DFT results

compound	space group	method	bulk modulus [GPa]
PbCeSi2O8	I-4m2	r2SCAN	153
BiCuOS	No. 129	r2SCAN	95